Simulation summary

When ZnBeAsN3 (No. 9) is calculated with HSE06, the ΔEf is -0.30 eV per atom.

When Al2B7C8N3 (No. 38) is calculated with r²SCAN, the ΔEf is -0.32 eV per atom.